formula & functional & remark & result \\
\hline
Mg-doped InP (10^18.4 cm⁻³) grown at 735 °C with an anion share of 1 & our DFT code (r2SCAN) & - & log₁₀ of the free-hole density n$_{h}$ in cm⁻³ 18.31; log₁₀(compensating charge density/cm⁻³) 14.75; chemical-potential supersaturation 0.353 eV \\
Li-doped CuI (10^17.9 cm⁻³) grown at 280 °C with an anion share of 1 & VASP (PBEsol with hybrid band edges) & - & log₁₀ of the free-hole density n$_{h}$ in cm⁻³ 19.28; acceptor ionization energy E$_{A}$ 0.150 eV; log₁₀(compensating charge density/cm⁻³) 17.17 \\
Na-doped SnSe (10^18.25 cm⁻³) grown at 320 °C with an anion share of 1 & HSE (33% exact exchange) defect energies in mass action & - & log₁₀ of the free-hole density n$_{h}$ in cm⁻³ 18.34; log₁₀(compensating charge density/cm⁻³) 12.02; chemical-potential supersaturation -0.135 eV \\
P-doped ZnTe (10^17.8 cm⁻³) grown at 900 °C with an anion share of 0.35 & our DFT code (r2SCAN) & - & log₁₀ of the free-hole density n$_{h}$ in cm⁻³ 18.11; acceptor ionization energy E$_{A}$ 0.0447 eV; chemical-potential supersaturation -1.04 eV \\
Na-doped (10^17 cm⁻³) CdTe alloyed with 20% MgTe and grown at 600 °C with an anion share of 0.9 & VASP (PBEsol with hybrid band edges) & - & log₁₀ of the free-hole density n$_{h}$ in cm⁻³ 15.60; acceptor ionization energy E$_{A}$ 0.0836 eV; log10 concentration at the solubility limit (at./cm³) 19.53; chemical-potential supersaturation -0.365 eV \\
GaP with 20% GaAs, doped with 10^19.2 cm⁻³ Hg, grown at 900 °C with anion share 0 and 10^−1.5 bar of hydrogen, annealed at 375 °C & VASP (PBEsol with hybrid band edges) & - & log₁₀ of the free-hole density n$_{h}$ in cm⁻³ 18.39; log₁₀(compensating charge density/cm⁻³) 18.43; chemical-potential supersaturation 1.10 eV \\
Ta-doped WS$_{2}$ (10^20.35 cm⁻³) grown at 700 °C with an anion share of 0.6 & HSE06 defect energies with mass action & - & log₁₀ of the free-hole density n$_{h}$ in cm⁻³ 19.57; chemical-potential supersaturation -0.193 eV \\
GaAs, doped with 10^20.48 cm⁻³ Be, grown at 900 °C with anion share 0.72 & HSE (33% exact exchange) defect energies in mass action & - & log₁₀ of the free-hole density n$_{h}$ in cm⁻³ 20.38; log10 concentration at the solubility limit (at./cm³) 19.87; chemical-potential supersaturation 0.290 eV \\
Ge, doped with 10^19.95 cm⁻³ Ga, grown at 425 °C & our DFT code (r2SCAN) & - & log₁₀ of the free-hole density n$_{h}$ in cm⁻³ 19.95; acceptor ionization energy E$_{A}$ 0.00847 eV; chemical-potential supersaturation -0.376 eV \\
4H-SiC, doped with 10^20.4 cm⁻³ Al, grown at 2200 °C with anion share 0.9 and 10^−1 bar of hydrogen & HSE06 defect energies in mass action & hydrogen from H2 or its compound with the anion, whichever gives it the lower chemical potential & log₁₀ of the free-hole density n$_{h}$ in cm⁻³ 19.55; chemical-potential supersaturation 0.113 eV \\
GaAs with 15% GaP, doped with 10^19.3 cm⁻³ Be, grown at 1000 °C with anion share 0.6 and 10^−1 bar of hydrogen, annealed at 550 °C & our DFT code (r2SCAN) & - & log₁₀ of the free-hole density n$_{h}$ in cm⁻³ 19.30; chemical-potential supersaturation -0.844 eV \\
Si with 25% Ge, doped with 10^16.7 cm⁻³ Al and 10^17 cm⁻³ C, grown at 600 °C with 10^−1 bar of hydrogen, annealed at 300 °C & VASP (PBEsol with hybrid band edges) & - & log₁₀ of the free-hole density n$_{h}$ in cm⁻³ 16.69; chemical-potential supersaturation 1.11 eV \\
Na-doped (10^18.3 cm⁻³) SnSe alloyed with 30% SnS and grown at 300 °C with an anion share of 1 & our DFT code (r2SCAN) & - & log₁₀ of the free-hole density n$_{h}$ in cm⁻³ 19.39; acceptor ionization energy E$_{A}$ 0.00115 eV; chemical-potential supersaturation -0.288 eV \\
germanium–silicon with 10% silicon content, grown at 600 °C and doped with gallium to 10^20.15 atoms/cm³ & our DFT code (r2SCAN) & - & log₁₀ of the free-hole density n$_{h}$ in cm⁻³ 20.15; acceptor ionization energy E$_{A}$ 0.0116 eV; log10 concentration at the solubility limit (at./cm³) 20.71; chemical-potential supersaturation -0.357 eV \\
Zn-doped AlSb (10^19.85 cm⁻³) grown at 700 °C with an anion share of 0.75 & HSE (33% exact exchange) defect energies in mass action & - & log₁₀ of the free-hole density n$_{h}$ in cm⁻³ 19.85; log10 concentration at the solubility limit (at./cm³) 20.01; chemical-potential supersaturation -0.0684 eV \\
Li-doped ZnSe (10^19 cm⁻³) grown at 1000 °C with an anion share of 1 & HSE (33% exact exchange) defect energies in mass action & - & log₁₀ of the free-hole density n$_{h}$ in cm⁻³ 18.05 \\